DFT results

Compound  Space group  Case  Method  Remark  Result
Pt4Ni3  R3  neutral Pt vacancy (site 1 of 2), 28-atom cell  r²SCAN  -  N(E) within ~0.4 eV of E_F 0.966 states/eV per atom; spin polarization near the Fermi level -50.01 %; net spin magnetisation per cell 16.16 Bohr magnetons; maximum site-projected spin moment 1.050 Bohr magnetons
hafnium triselenide (HfSe3)  P21/m  W on the Se site (WSe) (site 1 of 3), 1 in 24  rVV10  -  N(E) within ~0.4 eV of E_F 0.235 states/eV per atom
AuTlSb  Pna21  -  optB88-vdW  -  N(E) within ~0.4 eV of E_F 0.315 states/eV per atom
V3Mo  Fm-3m  neutral Mo-site vacancy (v_Mo), 32-atom cell  HSE06  -  N(E) within ~0.4 eV of E_F 1.074 states/eV per atom
Y6AuAg5  P2/m  Ca on the Y site (CaY) (14-fold site), 1 in 12  r2SCAN-L  -  N(E) within ~0.4 eV of E_F 0.729 states/eV per atom
Ta2CrFe  Pm-3m  -  r²SCAN  -  N(E) within ~0.4 eV of E_F 0.680 states/eV per atom
h-TiAl2  -  Mo on the Al site (MoAl) (site 1 of 3), 1 in 24  r²SCAN  -  N(E) within ~0.4 eV of E_F 0.486 states/eV per atom
TiOBr  Pmmn  -  rVV10  -  N(E) within ~0.4 eV of E_F 0.598 states/eV per atom
ordered WVS3.5Se0.5  Cm  neutral W-site vacancy (v_W) (next to 5 S and 1 Se), 24-atom cell  BEEF-vdW  -  N(E) within ~0.4 eV of E_F 0.390 states/eV per atom; spin polarization near the Fermi level -24.79 %; net spin magnetisation per cell 3.433 Bohr magnetons; maximum site-projected spin moment 0.818 Bohr magnetons
ordered MnFe2Mg0.5Zn0.5N  I4/mmm  -  r2SCAN+rVV10  -  N(E) within ~0.4 eV of E_F 0.492 states/eV per atom; spin polarization near the Fermi level -65.43 %; maximum site-projected spin moment 3.227 Bohr magnetons; mixing enthalpy with respect to P4/mmm MnFe2ZnN and P4/mmm MnFe2MgN 5.254 meV per atom
AgCuZnGeTe4  I-4  Cd substituting for Ag, 20% Cd  rev-vdW-DF2  -  N(E) within ~0.4 eV of E_F 0.206 states/eV per atom
AuAg2In  P4/mmm  Hg on the In site (HgIn), 1 in 8  HSE12s  -  N(E) within ~0.4 eV of E_F 0.276 states/eV per atom
InAlBSb3  Imm2  neutral Al-site vacancy (VAl), 30-atom cell  OFR2  -  N(E) within ~0.4 eV of E_F 0.258 states/eV per atom
Nb2MoNi  P4/mmm  Ta on the Nb site (TaNb), 1 in 16  HSE12s  -  N(E) within ~0.4 eV of E_F 0.614 states/eV per atom
dinickel boride (Ni2B)  I4/mcm  Al on the B site (AlB), 25% Al  TPSS  doubtful: the k-mesh, or the interpolation on it, may be too coarse  N(E) within ~0.4 eV of E_F 0.645 states/eV per atom
fluorite-type PtSn2  Fm-3m  Pd substituting for Sn, 1 in 16  r²SCAN  -  N(E) within ~0.4 eV of E_F 0.352 states/eV per atom